DFT results

r2SCAN+rVV10 predicts that Ti3CrC2N2 (P3m1) has a mean atomic volume of 10 Å3/atom.
rVV10 predicts that Sn2NbSe2S4 (C2/m) (-0.75% equibiaxial strain in (001)) has a DOS within ~0.2 eV of EF of 0.311 states/eV per atom, an elastic strain energy of 0.760 meV per atom and a mean in-plane stress σ∥ (positive = tensile) of -0.690 GPa.
PBEsol predicts that Au5Mo (P2/m) (-0.8% equibiaxial strain in (001)) has a longest Mo–neighbour distance in the first coordination sphere of 2.915 angstrom and a relative change in the (001) interplanar spacing of 1.291 %.
MACE-MPA-0 (machine-learned potential) gives PtNi (P2/m) (uniaxial strain ε = +3% along [001]) an elastic strain energy of 7.311 meV per atom and a uniaxial stress σ (positive in tension) of 5.634 GPa.
mBEEF gives TaMo3S7Te (P3m1) (+6.75% shear strain between [11-20] and [1-100]) a DOS within ~0.4 eV of EF of 0.232 states/eV per atom.
PET-OMat-S (machine-learned potential) predicts that CuPt4CoRu2 (P4/mmm) has a Voigt–Reuss–Hill shear modulus of 97.31 GPa, a Young's modulus (Voigt–Reuss–Hill average) of 255.3 GPa, a C11 of 312.9 GPa, a C12 of 196.0 GPa, a C13 of 173.2 GPa and a C33 of 322.3 GPa.
PBEsol predicts that Rh7Ag (Fm-3m) (-1.2% biaxial strain in the (001) plane) has a DOS within ~0.2 eV of EF of 1.537 states/eV per atom, an elastic strain energy of 4.807 meV per atom and a mean in-plane stress σ∥ (positive = tensile) of -4.706 GPa.
SCAN+rVV10 gives CsCl-type CaO (at a pressure of 6 GPa) a hole eff. mass (directional harmonic avg.) of 0.709 m_e.
rev-vdW-DF2 gives AuS2I (C2221) (remark: without LO-TO splitting) a highest Γ-point phonon frequency of 585 cm-1.
HSE06+BSE gives C3H5N9 (P-1) (+2% biaxial strain in the (001) plane, other dimensions held) an exciton binding energy (lowest direct state) of 1.789 eV, a lowest bright exciton energy of 3.604 eV and a refractive index at 589 nm including excitonic effects of 1.755.
PBEsol+D3(BJ) predicts that Na2BeF4 (I-42m) (remark: doubtful: it includes the strain energy of another functional's geometry) has a heat of formation of -2.9 eV per atom.
PBEsol+D3 gives Ag3TeS3F (R3m) a mean atomic volume of 22 Å3/atom.